Simulation summary

We ran PET-OMat-S (machine-learned potential) on NiRhAl2 [Fm-3m] and found that its B0 is 171 GPa.

When CSe2 [Pa-3] (at 3 GPa) is calculated with r2SCAN+rVV10, the atomic volume is 24.1 Å3/atom.

When C5H12N2S [P21/c] (at 2 GPa) is calculated with HSEsol, the calculated electronic band gap is 5.06 eV.

When Al3B4N7 [R3m] (+1% uniaxial strain along [11-20]) is calculated with PBEsol, the calculated electronic band gap is 2.85 eV.